complex formation equilibrium H4SiO4 + [Zr(H3SiO4)(OH)(H2O)6]²⁺ ⇌ [Zr(H3SiO4)2(H2O)6]²⁺ + H2O in aqueous medium, ligand, in any protonation state: silicate by ωB97M-V/C-PCM//B3LYP-D4 with no outer waters (remark: not checked against measurements, and ωB97M-V/SMD's mean absolute error on binding constants is 9.3 log units) => log10 of the equilibrium constant at 25 °C 3.9